crystal  space group  functional  result  measured
CuGaGeTe4  I-4  HSE06  calculated smallest direct gap 1.46 eV; theoretical density 5.63 g/cm^3; energy relative to the most stable decomposition products 7 meV/atom  -
MnO3Sc  P6_3cm  r2SCAN+U  calculated smallest direct gap 1.36 eV  -
Mg2NiO3  Immm  r2SCAN+U  calculated smallest direct gap 4.07 eV  -
BaHf2PbS6  Pmn2_1  HSEsol  calculated smallest direct gap 1.91 eV; calculated band gap in the presence of spin-orbit coupling 1.70 eV; theoretical density 6.40 g/cm^3; energy relative to the most stable decomposition products 33 meV/atom  -
AcBiO4  Cmc2_1  HSE06  calculated smallest direct gap 2.31 eV; theoretical density 8.96 g/cm^3; energy relative to the most stable decomposition products 21 meV/atom  -
wurtzite MgS  P63mc  HSE06  calculated smallest direct gap 4.57 eV  -
Ca5Ga2Sb6  Pbam  r2SCAN  calculated smallest direct gap 0.13 eV  optical gap 0.43 eV (Ca5Ga2As6 type, optical absorption)
PbGeTe2  R3m  HSE06  calculated smallest direct gap 1.13 eV  -